TlLiNiF4 [I4mm] / PBEsol / enthalpy of formation -1.92 eV atom⁻¹